## ZrPdPtSiGe (C222), SL with (m, n) = (1, 1)
DFT (LDA) results
density of states within about 0.4 eV of the Fermi level: 0.558 states/eV per atom